DFT results

When AlFe2Hf (space group #225) is calculated with TM, the magnetic moment per atom is 0.2 Bohr magnetons per atom.